[r²SCAN+rVV10] GeS2 in the amorphous state, reaction Ge-S + HF → Ge-F + H-S of one molecule with one Ge-S bond, TS for attack on Ge with 2 S ligands, at one bond of length 2.35 Å selected for a low transition state, leaving S attached to 2 Ge at 83° relative to the bond (remark: a learned potential made the glass; the attacked bond doesn't fully break): net Bader charge of the germanium atom under attack = 1.03 e, QTAIM charge of the leaving S atom = -0.74 e, atoms-in-molecules (AIM) net charge of the molecule's fluorine = -0.74 e, net atomic charge of the transferred H from Bader analysis = 0.51 e